Computed values

Q: What does r2SCAN+rVV10 give for initially bare amorphous Al2O3, after adsorbing 9.9 HBr per nm² (1.11 nm² cell) (remark: a rebuilt layer, which a real surface needn't reach; one patch of a glass that a learned potential made)?
A: The highest occupied energy level in the top half of the slab with respect to vacuum is -7.63 eV and the LUMO level of the upper half of the slab relative to vacuum is -3.44 eV.

Task: estimate the HSE06//r2SCAN+rVV10 result for initially bare rutile SnO2(110), after replacing 3.1 O per nm² by S (simulation cell with a 1.29 nm² cross-section parallel to the surface) (remark: sensitive to the slab's thickness).
Answer: highest occupied energy level in the top half of the slab with respect to vacuum -7.46 eV and LUMO level of the upper half of the slab relative to vacuum -5.87 eV

Q: What does HSE06//r2SCAN+rVV10 give for Ge(110), with one H on each top Ge atom, after adsorbing 1.5 HCl per nm² (1.36 nm² cell) (remark: a rebuilt layer, which a real surface needn't reach; r2SCAN+rVV10 missed its lab check on level shifts)?
A: The highest occupied energy level in the top half of the slab with respect to vacuum is -5.07 eV and the LUMO level of the upper half of the slab relative to vacuum is -3.57 eV.

Task: estimate the r2SCAN+rVV10 result for an initially adsorbate-free β-Si3N4(0001) surface in a rearranged configuration, carrying adsorbed H at 4.0/nm² (simulation cell with a 1.50 nm² cross-section parallel to the surface).
Answer: highest occupied energy level in the top half of the slab with respect to vacuum -5.49 eV and LUMO level of the upper half of the slab relative to vacuum -1.67 eV